First-principles data

Q: What does DFT (r2SCAN) give for ordered RbBe₄As₀.₅P₂.₅ (P2/m)?
A: The ΔEf is -0.38 eV atom⁻¹.

Q: What does hybrid DFT (HSE06) give for Ca3RhCu (Pmmn) (remark: doubtful: it includes the strain energy of another functional's geometry)?
A: The ΔEf is -0.24 eV atom⁻¹.

Q: What does hybrid DFT (HSE06) give for Ru₂In₃Pb intermetallic (Fmmm)?
A: The ΔEf is -0.03 eV atom⁻¹.

Q: What does DFT (PBEsol) give for ordered In₀.₅Ga₁.₅NAs (P3m1)?
A: The ΔEf is 0.00 eV atom⁻¹.

Q: What does PET-OMAD-S (machine-learned potential) give for Ag1 Cu1 Ge1 Te4 Zn1 (I4̄)?
A: The ΔEf is -0.11 eV atom⁻¹.

Task: estimate the PET-OMAD-S (machine-learned potential) result for Ba2 H1 P1 Pd1 (P2₁/m).
Answer: ΔEf -0.82 eV atom⁻¹

Q: What does hybrid DFT (HSE06) give for strontium copper platinum germanide (SrCuPtGe₂) (I4̄m2) (remark: doubtful: it includes the strain energy of another functional's geometry)?
A: The ΔEf is -0.60 eV atom⁻¹.

Q: What does LDA+SOC give for BaCaIrZn₆ intermetallic (P3m1)?
A: The ΔEf is -0.19 eV atom⁻¹.

Task: estimate the hybrid DFT (HSE06) result for orthorhombic silver indium selenide.
Answer: ΔEf -0.56 eV atom⁻¹
Experiment gives AgInSe2 (I-42d) a formation enthalpy of -241.8 kJ/mol, or -0.6265 eV/atom.

Q: What does hybrid DFT (HSE06) give for ordered CaBiO₂I₀.₂₅Br₀.₂₅Cl₀.₅ (Cm)?
A: The ΔEf is -2.00 eV atom⁻¹.

Task: estimate the SCAN+rVV10 result for Al2 Ga2 N1 P3 (P3m1) (remark: doubtful: it includes the strain energy of another functional's geometry).
Answer: ΔEf -0.53 eV atom⁻¹

Task: estimate the MACE-MPA-0 (machine-learned potential) result for barium magnesium aluminum arsenide (Ba₂MgAl₂As₄) (C2/m).
Answer: ΔEf -0.80 eV atom⁻¹

Q: What does hybrid DFT (HSE06) give for yttrium tungsten nitride (YWN₃) (Ama2)?
A: The ΔEf is -1.03 eV atom⁻¹.

Task: estimate the DFT (PBEsol) result for Y4Ru3Ni (I4/mmm).
Answer: ΔEf -0.29 eV atom⁻¹

Q: What does DFT (LDA) give for platinum nickel germanide (PtNi₃Ge₄) (Pm) (remark: doubtful: it includes the strain energy of another functional's geometry)?
A: The ΔEf is -0.41 eV atom⁻¹.

Q: What does hybrid DFT (HSE06) give for ordered Ti₂Ru₃BiSb₀.₅As₀.₅ (Cm)?
A: The ΔEf is -0.59 eV atom⁻¹.